With r2SCAN molecular dynamics, we obtain for one impact of a neutral 15 eV Ar atom on initially bare Cu(111), after adding 9.1 Cl per nm² (incident along the normal, on a line that passes 0.84 Å from Cl 1.6 Å above the top and 0.17 Å from Cu 0.4 Å below the top, slab at 0 K, depths below the host's highest atom, negative above it) (remark: the total energy wasn't well conserved; one trajectory, not a mean) a kinetic energy of the substrate at t = 1.3 fs of 0.00 eV, a kinetic energy of the substrate at t = 8.9 fs of 0.00 eV, a kinetic energy of the substrate at t = 16.6 fs of 0.02 eV, a kinetic energy of the substrate at t = 24.9 fs of 0.65 eV, a kinetic energy of the substrate at t = 31.1 fs of 3.00 eV and a kinetic energy of the substrate at t = 38.7 fs of 5.86 eV. With r2SCAN molecular dynamics, we obtain for one impact of a neutral 25 eV He atom on rearranged amorphous Si3N4 with NH2 and NH groups (incident along the normal, on a line that passes 1.12 Å from N 4.2 Å below the top and 0.41 Å from Si 5.2 Å below the top, slab at 0 K, depths below the host's highest atom, negative above it) (remark: the pseudopotentials make the closest collision's repulsion too low; one trajectory, not a mean; a learned potential made the glass) a kinetic energy of the substrate at t = 0.4 fs of 0.00 eV, a kinetic energy of the substrate at t = 2.2 fs of 0.00 eV, a kinetic energy of the substrate at t = 4.1 fs of 0.00 eV, a kinetic energy of the substrate at t = 6 fs of 0.00 eV, a kinetic energy of the substrate at t = 7.9 fs of 0.00 eV and a kinetic energy of the substrate at t = 9.8 fs of 0.00 eV. With r2SCAN molecular dynamics, we obtain for one impact of a neutral 5 eV H atom on free monolayer of h-BN (incident along the normal, aimed at a point 0.1 Å from the highest B atom, on a line that passes 0.10 Å from B at the top and 1.38 Å from N at the top, slab at 0 K, depths below the host's highest atom, negative above it) (remark: one trajectory, not a mean) a kinetic energy of the substrate at t = 0.3 fs of 0.00 eV, a kinetic energy of the substrate at t = 2.3 fs of 0.00 eV, a kinetic energy of the substrate at t = 4.4 fs of 0.00 eV, a kinetic energy of the substrate at t = 7 fs of 0.06 eV, a kinetic energy of the substrate at t = 7.4 fs of 0.14 eV and a kinetic energy of the substrate at t = 10.5 fs of 0.66 eV. Calculations on one impact of a neutral 25 eV Xe atom on clean Si(100)-p(2×2) asymmetric-dimer surface after addition of 13.5 F/nm² (incident along the normal, aimed at a point 0.1 Å from the highest Si atom, on a line that passes 1.30 Å from F 0.8 Å above the top and 1.50 Å from F 0.6 Å above the top, slab at 0 K, depths below the host's highest atom, negative above it) with r2SCAN molecular dynamics (remark: one trajectory, not a mean) yield a kinetic energy of the substrate at t = 592.7 fs of 3.91 eV.